Computed values

formula	symmetry	system	theory	remark	average outward displacement of the defect's nearest neighbors [Å]	maximum host-atom displacement Δr_max [Å]
PtS₂Se₂Ti	Pm	neutral antisite selenium on the platinum sublattice (SePt), cell size N_atoms = 24	r²SCAN+rVV10	-	0.076	0.185
K₃O₉PbTa₂	P3̄m1	neutral antisite lead on the tantalum sublattice (PbTa), cell size N_atoms = 30	r²SCAN	-	0.118	0.130
AgCu₂Y₅	I4/mcm	neutral copper vacancy defect (VCu), cell size N_atoms = 32	r²SCAN	-	0.013	0.223
Hf₄SSe₅Te₂	P3m1	neutral hafnium vacancy defect (VHf) (site 2 of 4), cell size N_atoms = 36	r²SCAN+D3(BJ)	-	0.331	0.796
CsLaSTe	R3m	neutral Cs vacancy, 28-atom cell	r²SCAN	-	0.029	0.133
Ba₃CaIr₂O₉	P3̄m1	neutral barium vacancy defect (VBa) (site 2 of 2), cell size N_atoms = 30	r²SCAN	doubtful	0.044	0.090
NbTa₄	I4/m	neutral antisite tantalum on the niobium sublattice (TaNb), cell size N_atoms = 25	r²SCAN	-	0.012	0.022
Al₆BaPt	P4/mmm	neutral antisite aluminum on the platinum sublattice (AlPt), cell size N_atoms = 32	r²SCAN	-	0.125	0.126
BY	Cmcm	neutral boron vacancy defect (VB), cell size N_atoms = 36	r²SCAN	-	0.194	0.200
MgPb2S3	Immm	neutral Pb vacancy, 30-atom cell	r²SCAN	-	0.087	0.328
In₂Rh₃Y₃	P6₃/mcm	neutral antisite indium on the rhodium sublattice (InRh), cell size N_atoms = 32	r²SCAN	-	0.070	0.271
Cr2AgS4	I41/amd	neutral S-on-Cr antisite, 28-atom cell	r²SCAN	-	-0.005	0.029